When FrLi2As [Pmmn] is calculated with r2SCAN+rVV10 shifted to the HSE06 gap, the theoretical absorption threshold measured from the band-gap energy is 0.55 eV, the threshold energy for direct absorption of 10 per micrometer is 2.10 eV, the direct absorption coefficient at 589 nm is 10 per μm and the η_max of an ideal 0.5 μm thick solar cell (direct transitions only) is 20.4 %.

When NiMgNaAtO6 [No. 149] is calculated with r2SCAN+U shifted to the HSE06 gap, the theoretical absorption threshold measured from the band-gap energy is 0.50 eV, the threshold energy for direct absorption of 10 per micrometer is 2.92 eV, the direct absorption coefficient at 589 nm is 0.00 per μm and the η_max of an ideal 0.5 μm thick solar cell (direct transitions only) is 7.3 %.

When C10H8CoN6O4S2 [No. 2] is calculated with r2SCAN+rVV10 shifted to the HSE06 gap, the theoretical absorption threshold measured from the band-gap energy is 0.28 eV, the threshold energy for direct absorption of 10 per micrometer is 2.90 eV, the direct absorption coefficient at 589 nm is 0.39 per μm and the η_max of an ideal 0.5 μm thick solar cell (direct transitions only) is 15.4 %.

We ran r2SCAN+U+rVV10 shifted to the HSE06 gap on VAg2KCl6 [No. 146] and found that its theoretical absorption threshold measured from the band-gap energy is 0.04 eV, its threshold energy for direct absorption of 10 per micrometer is 4.49 eV, its direct absorption coefficient at 589 nm is 0.00 per μm and its η_max of an ideal 0.5 μm thick solar cell (direct transitions only) is 12.4 %.